Simulation summary

## trigonal Sn3SiGe4 (P3m1)
DFT-PBEsol results
ΔH_f: 0.11 eV atom⁻¹

## rhombohedral GeSb2Se4 (R3m)
r²SCAN+rVV10 results
remark: doubtful: it includes the strain energy of another functional's geometry
ΔH_f: -0.23 eV atom⁻¹

## monoclinic NaLiY2S4 (C2/m)
rev-vdW-DF2 results
remark: doubtful: it includes the strain energy of another functional's geometry
ΔH_f: -2.02 eV atom⁻¹

## Ga2SeS (P-3m1)
PBE+D3(BJ) results
ΔH_f: -0.63 eV atom⁻¹